Calculated properties

Q: What does DFT (r2SCAN) give for an As_2O≡Ga• centre near the interface of Al2O3 on cation-terminated In0.5Ga0.5As(001) (0.5 Å into the In0.5Ga0.5As from interface 1, the upper cation-terminated (001) face of In0.5Ga0.5As against Al2O3, total charge 0, reaction: Ga• + H2O → Ga-OH + H) (remark: one path at one site in one model; the released atom ends up bonded, not free; the reactants have a lower arrangement; only H's modes are counted; not checked against measurements)?
A: The vibrational zero-point term in the forward activation barrier for ¹H is -0.189 eV, the zero-point correction to the forward migration or reaction barrier for ²H is -0.134 eV, the ZPE correction to the reverse activation energy (H) is -0.095 eV, the ΔZPE‡_rev (D) is -0.067 eV, the ZPE correction to the reaction energy (H) is -0.094 eV and the zero-point vibrational energy (ZPVE) correction to the energy of reaction, deuterium case is -0.067 eV.

Task: estimate the DFT (r2SCAN) result for regular Si-Si bond near the SiO2/Si(001) interface (0.2 Å into the amorphous SiO2 from interface 2, total charge 0, reaction: Si-Si + H2 → Si-H + H-Si) (remark: one path at one site in one model; a route with other bond changes is lower; only H's modes are counted; not checked against measurements).
Answer: vibrational zero-point term in the forward activation barrier for ¹H -0.001 eV, zero-point correction to the forward migration or reaction barrier for ²H -0.001 eV, ZPE correction to the reverse activation energy (H) -0.111 eV, ΔZPE‡_rev (D) -0.078 eV, ZPE correction to the reaction energy (H) 0.110 eV and zero-point vibrational energy (ZPVE) correction to the energy of reaction, deuterium case 0.078 eV

Task: estimate the DFT (r2SCAN) result for V_O near the interfaces of a HfO2/SiO2 bilayer on Si(001) (0.1 Å into the amorphous HfO2 from interface 2, the first interface of SiO2 with HfO2, total charge +1, reaction: H in the O vacancy → the vacancy + H on a nearby anion) (remark: one path at one site in one model; the products have a lower arrangement; only H's modes are counted, with one too many at the saddle; not checked against measurements).
Answer: vibrational zero-point term in the forward activation barrier for ¹H -0.021 eV, zero-point correction to the forward migration or reaction barrier for ²H -0.015 eV, ZPE correction to the reverse activation energy (H) -0.093 eV, ΔZPE‡_rev (D) -0.066 eV, ZPE correction to the reaction energy (H) 0.072 eV and zero-point vibrational energy (ZPVE) correction to the energy of reaction, deuterium case 0.051 eV

Q: What does DFT (r2SCAN) give for V_O near the Si4O5N2/Si(001) interface (4.7 Å into the amorphous Si4O5N2 from interface 1, total charge 0, reaction: among the atoms of Si-Si + a free H atom, a step that forms Si-H) (remark: one path at one site in one model; a more direct path may be much lower; the start was held apart, and is no minimum; a doubtful saddle; no saddle lies above both ends; more than one step, with one saddle converged; only H's modes are counted; not checked against measurements)?
A: The vibrational zero-point term in the forward activation barrier for ¹H is 0.000 eV, the zero-point correction to the forward migration or reaction barrier for ²H is 0.000 eV, the ZPE correction to the reverse activation energy (H) is -0.185 eV, the ΔZPE‡_rev (D) is -0.131 eV, the ZPE correction to the reaction energy (H) is 0.185 eV and the zero-point vibrational energy (ZPVE) correction to the energy of reaction, deuterium case is 0.131 eV.

Task: estimate the DFT (r2SCAN) result for V_O near the m-HfO2(001)/a-SiO2 interface (5.9 Å into the monoclinic HfO2 from interface 1, total charge +1, reaction: H in the O vacancy → the vacancy + H on a nearby anion) (remark: one path at one site in one model; a doubtful saddle; no saddle lies above both ends; only H's modes are counted; not checked against measurements).
Answer: vibrational zero-point term in the forward activation barrier for ¹H 0.043 eV, zero-point correction to the forward migration or reaction barrier for ²H 0.030 eV, ZPE correction to the reverse activation energy (H) 0.000 eV, ΔZPE‡_rev (D) 0.000 eV, ZPE correction to the reaction energy (H) 0.043 eV and zero-point vibrational energy (ZPVE) correction to the energy of reaction, deuterium case 0.030 eV

Q: What does DFT (r2SCAN) give for missing O atom near the interface of amorphous Al2O3 with amorphous InGa3Zn2O8 (0.7 Å into the amorphous Al2O3 from interface 1, total charge +2, reaction: H in the O vacancy + H on a nearby anion → the vacancy + H2) (remark: one path at one site in one model; only H's modes are counted; not checked against measurements)?
A: The vibrational zero-point term in the forward activation barrier for ¹H is -0.156 eV, the zero-point correction to the forward migration or reaction barrier for ²H is -0.111 eV, the ZPE correction to the reverse activation energy (H) is -0.067 eV, the ΔZPE‡_rev (D) is -0.047 eV, the ZPE correction to the reaction energy (H) is -0.089 eV and the zero-point vibrational energy (ZPVE) correction to the energy of reaction, deuterium case is -0.063 eV.

Task: estimate the DFT (r2SCAN) result for an O vacancy near the SiO2/strained-Si0.75Ge0.25(001) interface, strain set by Si (0.1 Å into the amorphous SiO2 from interface 1, total charge 0, reaction: Si-Si + HF → Si-F + H-Si) (remark: one path at one site in one model; only H's modes are counted; not checked against measurements).
Answer: vibrational zero-point term in the forward activation barrier for ¹H -0.162 eV, zero-point correction to the forward migration or reaction barrier for ²H -0.115 eV, ZPE correction to the reverse activation energy (H) -0.105 eV, ΔZPE‡_rev (D) -0.074 eV, ZPE correction to the reaction energy (H) -0.057 eV and zero-point vibrational energy (ZPVE) correction to the energy of reaction, deuterium case -0.040 eV

Task: estimate the DFT (r2SCAN) result for a two-Si-backed N dangling-bond trap near the Si2N2O-on-Si(001) interface (4.7 Å into the amorphous Si2N2O from interface 2, total charge 0, reaction: N-H + H′2 → N-H′ + HH′) (remark: one path at one site in one model; only H's modes are counted; not checked against measurements).
Answer: vibrational zero-point term in the forward activation barrier for ¹H -0.079 eV, zero-point correction to the forward migration or reaction barrier for ²H -0.056 eV, ZPE correction to the reverse activation energy (H) -0.081 eV, ΔZPE‡_rev (D) -0.057 eV, ZPE correction to the reaction energy (H) 0.002 eV and zero-point vibrational energy (ZPVE) correction to the energy of reaction, deuterium case 0.001 eV

Task: estimate the DFT (r2SCAN) result for non-defect Hf-O bond near the interface of a-In3GaZn2O8 covered by a-HfO2 (0.8 Å into the amorphous HfO2 from interface 1, total charge 0, reaction: Hf-O + H2 → Hf-H + H-O) (remark: one path at one site in one model; only H's modes are counted, with one too many at the saddle; not checked against measurements).
Answer: vibrational zero-point term in the forward activation barrier for ¹H -0.063 eV, zero-point correction to the forward migration or reaction barrier for ²H -0.044 eV, ZPE correction to the reverse activation energy (H) -0.116 eV, ΔZPE‡_rev (D) -0.082 eV, ZPE correction to the reaction energy (H) 0.054 eV and zero-point vibrational energy (ZPVE) correction to the energy of reaction, deuterium case 0.038 eV

Q: What does DFT (r2SCAN) give for missing O atom near the interface of amorphous HfO2 with amorphous InGa3Zn2O8 (0.7 Å into the amorphous InGa3Zn2O8 from interface 2, total charge +2, reaction: H in the O vacancy + H on a nearby anion → the vacancy + H2) (remark: one path at one site in one model; the reactants have a lower arrangement; the start differs between HSE06 and r2SCAN; only H's modes are counted; not checked against measurements)?
A: The vibrational zero-point term in the forward activation barrier for ¹H is -0.116 eV, the zero-point correction to the forward migration or reaction barrier for ²H is -0.082 eV, the ZPE correction to the reverse activation energy (H) is -0.062 eV, the ΔZPE‡_rev (D) is -0.044 eV, the ZPE correction to the reaction energy (H) is -0.054 eV and the zero-point vibrational energy (ZPVE) correction to the energy of reaction, deuterium case is -0.038 eV.

Task: estimate the DFT (r2SCAN) result for a C dangling bond with three Si back bonds near the interface of SiO2 on 4H-SiC{0001} polar faces (0.8 Å into the 4H-SiC from interface 2, the C face, (000-1), of 4H-SiC against SiO2, total charge 0, reaction: C-H → bare C + H in a nearby bond) (remark: one path at one site in one model; only H's modes are counted; the same calculation in HSE06 missed its lab check).
Answer: vibrational zero-point term in the forward activation barrier for ¹H -0.139 eV, zero-point correction to the forward migration or reaction barrier for ²H -0.098 eV, ZPE correction to the reverse activation energy (H) -0.121 eV, ΔZPE‡_rev (D) -0.086 eV, ZPE correction to the reaction energy (H) -0.017 eV and zero-point vibrational energy (ZPVE) correction to the energy of reaction, deuterium case -0.012 eV

Q: What does r2SCAN+rVV10 give for a V_N defect in the vicinity of the interface between hBN and the WSe2 monolayer (1.9 Å into the h-BN from interface 1, total charge +2, reaction: H in the N vacancy → the vacancy + H on a nearby anion) (remark: one path at one site in one model; only H's modes are counted; not checked against measurements)?
A: The vibrational zero-point term in the forward activation barrier for ¹H is -0.045 eV, the zero-point correction to the forward migration or reaction barrier for ²H is -0.032 eV, the ZPE correction to the reverse activation energy (H) is -0.178 eV, the ΔZPE‡_rev (D) is -0.126 eV, the ZPE correction to the reaction energy (H) is 0.133 eV and the zero-point vibrational energy (ZPVE) correction to the energy of reaction, deuterium case is 0.094 eV.